DFT results

We ran rev-vdW-DF2 on the reaction SiH4* → SiH3* + H* on Ni/Si-terminated NiSi(111) precovered with 1.9 (Cp) per nm² (1.54 nm² cell) (remark: not checked against measurements) and found that its energy of reaction with all species adsorbed separately is -1.22 eV.
We ran r²SCAN+rVV10 on wurtzite Al0.75Sc0.25N with Ga on 16.7% of the cation sites ((0001) film at +3% biaxial strain, one quasi-random Al28Sc12Ga8N48 cell, uniform polarization reversal through the layered hexagonal structure) (remark: not checked against measurements) and found that its polarisation switching barrier is 152.5 meV per formula unit and its energy offset of the reversed-polarization state from the starting state, without dopant migration is 4.3 meV per formula unit.
We ran LAK on r²SCAN geometries on a Ga atom (bonded to 4 O at 1.82 to 1.90 Å) in amorphous In-Ga-Zn-O (In:Ga:Zn = 4:1:1) (non-defective cell, melt-quench realization 3) (remark: such values missed their lab check; a learned potential made the glass) and found that its ⁷¹Ga quadrupole coupling constant (C_Q) is 16.3 MHz.
We ran r2SCAN meta-GGA on an O atom (bonded to 2 In and 1 Ga at 1.94 to 2.14 Å) in amorphous In-Ga-O with In:Ga = 2:1 (non-defective cell, melt-quench realization 1) (remark: such values missed their lab check; a learned potential made the glass) and found that its ¹⁷O QCC (C_Q) is 4.08 MHz and its η (EFG) is 0.52.
When the reaction Si-C + NH3 → Si-NH2 + H-C of one molecule with one Si-C bond in a-SiCN:H with 39 at.% H (modeled as Si₃₆N₂₂C₂₈H₅₄) (attack at the Si of one SiN1C3 unit, 1.9 Å bond taken as typical, leaving C attached to 1 H and 3 Si at 104°, 110° and 121° to this bond) is calculated with transition-state theory on r²SCAN+rVV10 (remark: not checked against measurements; the glass is a bond-switching model; no tunnelling or back reaction), the log10 of the pre-exponential factor in s⁻¹ at 900 °C, including the zero-point contribution is 13.8.
We ran HSE06 on r²SCAN geometries on an O atom (bonded to 3 Ga; 2.85 Å from the defect) at an O vacancy (charge 0; the missing O was bonded to 1 In, 1 Ga and 2 Zn; nearest metals Ga at 1.7 Å, In at 1.8 Å, Zn at 2.5 Å, Zn at 2.6 Å and Ga at 3.4 Å) in a-InGaZnO₄ (cooling rate 270 K/ps) (remark: such values missed their lab check; a learned potential made the glass) and found that its ¹⁷O QCC (C_Q) is 4.97 MHz.
When AlH₃(N(CH₃)₃) adsorbate on the Al/Ir-terminated (110) surface of IrAl is calculated with detailed balance with unit sticking on rev-vdW-DF2 (remark: this method missed its lab check on binding energies), the desorption rate constant at 200 °C, log10(k/s⁻¹) is -21.1, the desorption rate constant at 300 °C, log10(k/s⁻¹) is -14.5 and the desorption rate constant at 400 °C, log10(k/s⁻¹) is -9.9.
When (benzene)(1,3-cyclohexadiene)ruthenium adsorbed on bare Mo(110) (adsorbed as the whole molecule, 0.89 per square nanometre) is calculated with rev-vdW-DF2 (remark: the same calculation in r2SCAN+rVV10 missed its lab check; partly dissociated, with a bond stretched by over 18%), the adsorption energy, negative when adsorption is favourable is -3.33 eV.
When the gas-phase dissociative electron attachment e⁻ + AcOtBu → CH3C(O)OC(CH3)2 + CH3⁻ (parent molecule: tert-butyl acetate) is calculated with r²SCAN-D4//ωB97X-D3(BJ) (remark: not checked against measurements), the Eth (thermochemical, 0 K) is 3.43 eV.
We ran ωB97X-D3(BJ) on gaseous GaBr3(OMe2)⁻ (doublet, in loosely held pieces, anion of: tribromo(dimethyl ether)gallium) and found that its minimum internuclear distance r_min(Ga–Br) is 2.400 Å and its Ga–O separation is 5.141 Å.
We ran r²SCAN+rVV10 on Ti-doped polar orthorhombic Hf₀.₅Zr₀.₅O₂ (Pca2₁) with Ti on 6.25% of cation sites ((001) film, εxx = εyy = +3%, single SQS cell (Hf₁₅Zr₁₅Ti₂O₆₄)) and found that its volume per cation is 34.76 Å^3, its mean polar displacement of the anions from their fluorite sites is 0.218 Å and its average in-plane stress (positive = tensile, negative = compressive) is 9.8 GPa.
We ran DFT (PBEsol) on Taᵢ migration in wurtzite GaN (space group P6₃mc) (path: the lowest for long-range travel within one plane, charge +2) (remark: not checked against measurements) and found that its E_mig is 1.04 eV.
When the gas-phase dissociative ionization e⁻ + Ge(CH2SiMe3)Cl3 → Ge(CH2SiMe3)Cl2⁺ + Cl + 2 e⁻ is calculated with ωB97M-V//ωB97X-D3(BJ) (remark: not checked against measurements), the Eth (thermochemical, 0 K) is 11.13 eV.
We ran a collision-limit estimate on r²SCAN-D4//PBE0-D3(BJ) on the gas-phase reaction Sc(tBu)Cl2 → ScCl2 + tBu (remark: not checked against measurements) and found that its log10(k∞,max/s⁻¹) at 200 °C is -6.8, its log10(k∞,max/s⁻¹) at 300 °C is -2.2 and its log10(k∞,max/s⁻¹) at 400 °C is 1.0.
When an additional CO on Ru(0001) already covered with 5.9 CO/nm² (slab cell with a surface area of 1.02 nm²) is calculated with optB88-vdW//rev-vdW-DF2 (remark: the same calculation in rev-vdW-DF2 missed its lab check on clean surfaces), the surface binding energy of the adsorbate, Eb (negative if bound) is -1.87 eV and the shift in adsorption energy vs. the clean surface (positive if weaker) is 0.12 eV.
When methanesulfonic acid adsorbed on a-Al₂O₃ with a surface OH coverage of 7.2 per nm² (supercell area 1.11 nm², p_gas = 10 Pa) is calculated with transition-state theory on rev-vdW-DF2//r²SCAN+rVV10 (remark: not checked against measurements; one patch of a glass that a learned potential made; the slab has a lower form), the log10 of the equilibrium site occupancy (fraction of sites) by the intact molecule at 250 °C, neglecting reactions is -1.7.